Simulation summary

formula; system; method; remark; magnitude of the difference between its faces' vacuum levels [eV]
free-standing (100) slab of polar orthorhombic (Pca21) ZrO₂ with 6 cation layers; polar along c, each face carrying 2 NH₃ per 26 Å² surface cell; PBEsol on r²SCAN+rVV10 geometries; "not checked against measurements; sensitive to the arrangement of H"; 0.00
unsupported 8-cation-layer HfO₂ (112) slab cleaved from the tetragonal P42/nmc phase; indexed in a 3.6 × 3.6 × 5.2 Å basis, double-sided HF adsorption, 3 per side per 36 Å² cell; LDA on r²SCAN+rVV10 geometries; "not checked against measurements; it may have no barrier to the lower form; sensitive to the arrangement of H; only metastable"; 0.00
a free-standing (100) film of 6 cation layers cut from monoclinic (P21/c) Hf0.5Zr0.5O2; Hf and Zr in alternate planes, with 3 H2O taken up on each face per 27 Å² cell; r²SCAN on r²SCAN+rVV10 geometries; "not checked against measurements; some molecules are loosely bound and turn easily; sensitive to the arrangement of H"; 0.02